| Formula | Symmetry | Case | Theory | Electron work function [eV] |
|---|---|---|---|---|
| Ni<sub>4</sub>WTi (100) | C2/m, No. 12 | slab thickness = 7.7 Å | PBEsol | 5.00 |